Simulation summary

r²SCAN+rVV10 run on a free-standing (001) film of 6 cation layers cut from tetragonal (P42/nmc) ZrO2, indexed on a 3.6 × 3.6 × 5.2 Å cell, with 2 × (O replaced by NH) on each face per 26 Å² cell (remark: not checked against measurements) finished: surface stress f along the 5.08 Å cell axis (f > 0 for tension) = -1.51 N/m, surface stress ⊥ 5.08 Å cell edge (+ tensile, − compressive) = -1.41 N/m, magnitude of the surface shear stress along the 5.08 Å cell edge = 4.68 N/m